Within r²SCAN, carbon interfacial diffusion at the coincidence-lattice interface of Cu(111) against Mo(110) (10:8 coincidence cell, rotation angle 5.3°, Mo strained by 0.3% and -1.7%) (remark: this method missed its lab check; an idealized interface) is found to have a migration activation energy Em of the C interstitial along [1̄01] of 1.13 eV and a migration activation energy Em of the C interstitial along [12̄1] of 1.44 eV.
Within RPBE, C diffusion along the Σ3 (110) twist grain boundary in bcc Mo (remark: the same calculation in r2SCAN missed its lab check) is found to have a migration activation energy Em of the C interstitial along [11̄2] of 1.79 eV and a migration activation energy Em of the C interstitial along [11̄1̄] of 1.94 eV.